Computed values

With transition-state theory on RPBE//r²SCAN+rVV10, we obtain for the reaction Ga(CH3)3(g) + H* → Ga(CH3)2* + CH4(g) (exchange with a surface group; the molecule's C atom bonds to the surface group's H atom, and the rest of the molecule stays on the surface) at a surface P atom on In0.5Ga0.5P(001)-(2×2), H-covered (1 H/dimer, cell area 1.28 nm²) (remark: not checked against measurements; one random arrangement of the alloy) a log10 r (r in s⁻¹ per free site), from the gas phase at 1 Torr and 400 °C of -6.1, a log10 r (r in s⁻¹ per free site), from the gas phase at 1 Torr and 550 °C of -4.9 and a log10 r (r in s⁻¹ per free site), from the gas phase at 1 Torr and 700 °C of -4.0.